{"formula": "tetragonal lanthanum oxyfluoride", "xc": "GW (G₀W₀@PBE)", "remark": "doubtful", "computed lowest direct bandgap [eV]": 7.467}
{"formula": "TiGe2O6", "sg": "C2", "case": "biaxially strained by +0.75% in the (001) plane", "xc": "PBE0", "computed lowest direct bandgap [eV]": 6.861}
{"formula": "K4TiSe4", "sg": "P-43m", "xc": "PBEsol", "computed lowest direct bandgap [eV]": 2.215}
{"formula": "Ga2SeS", "sg": "P3m1", "case": "biaxially strained by -4.5% in the (0001) plane", "xc": "r2SCAN+rVV10", "computed lowest direct bandgap [eV]": 2.534}
{"formula": "cubic strontium fluoride", "sg": "Fm-3m", "case": "biaxially strained by -1% in the (110) plane", "xc": "GW (G₀W₀@PBE)", "computed lowest direct bandgap [eV]": 10.34}
{"formula": "KLiTa2O6", "sg": "R32", "case": "at p = 2 GPa", "xc": "PBEsol", "computed lowest direct bandgap [eV]": 2.638}
{"formula": "Pb2SnTiO6", "sg": "P4mm", "xc": "LDA", "computed lowest direct bandgap [eV]": 2.200}
{"formula": "HfSnS4", "case": "freestanding sheet", "xc": "HSEsol", "computed lowest direct bandgap [eV]": 1.762}